First-principles data

According to HSE06, SrCuAgSiSSe3 (P1) (on the lattice of SrCuAgGeSSe3) has a calculated E$_{gap}$ of 1.66 eV.

According to HSEsol+SOC, ZnV$_6$Sb (Pm$\bar{3}$, cubic) has a calculated E$_{gap}$ of 0.00 eV.

According to HSE06, GaSrN (P4/nmm, tetragonal) has a calculated E$_{gap}$ of 0.00 eV.

According to HSE12s+SOC, Co$_6$MoTa (P4/mmm, tetragonal) has a calculated E$_{gap}$ of 0.00 eV.